Calculated properties

MgHg2S3 (space group Cm) by optB88-vdW (remark: doubtful: it includes the strain energy of another functional's geometry) → formation energy -0.66 eV/atom